Calculated properties

Ga2VSe4 [P-3m1] by r2SCAN+rVV10 -> ΔE_f -0.81 eV atom⁻¹